Simulation summary

HSE12s run on CsKAgF5 (space group Pmmm) (remark: doubtful: it relaxed to a cell whose proportions differ from the given one's by over 8%) finished: highest zone-centre vibration of the computed cell = 589.6 cm⁻¹, energy of mixing from Cs2AgF5 and K2AgF5 in the P4/mmm structure = -0.086 meV/atom
PET-OMat-S (machine-learned potential) run on Ni2In3Sn (space group Fmm2) finished: highest zone-centre vibration of the computed cell = 185.5 cm⁻¹, energy of mixing from NiIn2 and NiSn2 in the I4/mcm structure = -1.579 meV/atom
DFT-PBEsol run on Rb2Al2SiGe (space group Amm2) finished: highest zone-centre vibration of the computed cell = 426.7 cm⁻¹
rVV10 run on monoclinic Pt2GeO6 (space group C2/m) finished: highest zone-centre vibration of the computed cell = 580.9 cm⁻¹
DFT-PBEsol run on triclinic Sn5PbSi4Ge2 (space group P1) finished: highest zone-centre vibration of the computed cell = 373.7 cm⁻¹, energy of mixing from Sn3Si2Ge and Pb3Si2Ge in the Imm2 structure = 7.116 meV/atom
PET-OMat-S (machine-learned potential) run on rhombohedral KLi3AgNBr2 (space group R3m) finished: highest zone-centre vibration of the computed cell = 640.0 cm⁻¹
SevenNet-0+D3(BJ) (machine-learned potential) run on orthorhombic MgZnSiO4 (space group Cmc21) finished: highest zone-centre vibration of the computed cell = 839.6 cm⁻¹
hybrid DFT (HSE06) run on triclinic AlIn3P2AsSb (space group P1) finished: highest zone-centre vibration of the computed cell = 407.5 cm⁻¹, energy of mixing from In4P2AsSb and Al4P2AsSb in the I-4 structure = 3.243 meV/atom
PET-OMat-S (machine-learned potential) run on orthorhombic ZrZnAlIn (space group Pmmm) finished: highest zone-centre vibration of the computed cell = 298.7 cm⁻¹, energy of mixing from ZrZnAl2 and ZrZnIn2 in the P4/mmm structure = 27.63 meV/atom
DFT (r2SCAN) run on monoclinic SnSi3 (space group Cm) finished: highest zone-centre vibration of the computed cell = 473.1 cm⁻¹
hybrid DFT (HSE06) run on orthorhombic Zr3Ru6Sn2Ge (space group Immm) finished: highest zone-centre vibration of the computed cell = 257.3 cm⁻¹, energy of mixing from ZrRu2Sn and ZrRu2Ge in the Fm-3m structure = 10.89 meV/atom
SevenNet-0 (machine-learned potential) run on tetragonal TiCoSi (space group P4/nmm) (remark: doubtful: it relaxed to a cell whose proportions differ from the given one's by over 8%) finished: highest zone-centre vibration of the computed cell = 374.0 cm⁻¹